HSE06 on r²SCAN geometries run on amorphous 1:2:1 indium-gallium-zinc oxide, Ga atom (bonded to 4 O at 1.80 to 1.89 Å) (the lower in coupling of 2 such), pristine, quenched model 5 (remark: such values missed their lab check; a learned potential made the glass) finished: ⁷¹Ga QCC (C_Q) = 18.2 MHz
HSE06 on r²SCAN geometries run on glassy Ga2O3, Ga atom (bonded to 4 O; 3.90 Å from the defect) at an O vacancy (charge 0; the missing O was bonded to 3 Ga; nearest metals Ga at 1.6 Å, Ga at 1.7 Å, Ga at 1.8 Å, Ga at 3.2 Å and Ga at 3.4 Å) (remark: such values missed their lab check; a learned potential made the glass) finished: ⁷¹Ga QCC (C_Q) = -20.0 MHz